DFT results

an O vacancy near the interface of amorphous SiO2 on amorphous InGaZnO4, 5.4 Å into the amorphous InGaZnO4 from interface 1, at a site bonded to 2 Ga + 1 In + 1 Zn by r²SCAN (remark: one site in one model; shallow levels aren't counted; a lower structure may be missing) -> stable charge q between the valence and conduction band edges of a-InGaZnO4 2 e